Calculated properties

CrTiC<sub>2</sub>(10-10) slab (R-3m, No. 166), film thickness 5.1 Å by GGA-PBE (remark: doubtful) => WF 4.34 eV
B1 zirconium(III) nitride(110) slab, film thickness 11.4 Å by LDA => WF 3.17 eV; vs expt.: ZrN (Fm-3m): work function 3.9 eV
2H-niobium(IV) sulfide (P6<sub>3</sub>/mmc, No. 194), free-standing 2D crystal, N = 4 layers by vdW-DF-C09 => WF 6.19 eV
HfMoN2 (P-6m2), (11-20) surface, 5.9 Å film by GGA-PBE => WF 3.94 eV
orthorhombic cobalt ditelluride(010) slab (Pnnm, No. 58), film thickness 12.6 Å by GGA-PBEsol => WF 4.83 eV
Ni<sub>3</sub>Pd(110) slab (Pmmm, No. 47), film thickness 4.1 Å by GGA-PBEsol => WF 5.18 eV
ZrTiSi4 (Amm2), (010) surface, 7.2 Å film by GGA-PBEsol => WF 4.40 eV
CrB-type YGe (Cmcm), (100) surface, 8.6 Å film by GGA-PBE => WF 3.78 eV